Simulation summary

Compound; Symmetry; Method; Remark; Largest on-site spin moment [μB]; expt.
CrFeC2; P-6m2; PBE; doubtful; 1.300; -
CsVI3; P63/mmc; PBEsol0; -; 2.676; ordered moment 1.64 μB (CsNiCl3 type, for V, neutron diffraction)